DFT results

We ran HISS on substitutional carbon (C_O) near the interface in an amorphous HfO2-on-In2O3 stack, both layers amorphous (6.4 Å into the amorphous In2O3 from interface 1) (remark: one site in one model; shallow levels aren't counted; includes a wider rearrangement of the stack; a lower state of another sort isn't counted) and found that its stable charge state across the a-In2O3 band gap is 6 e.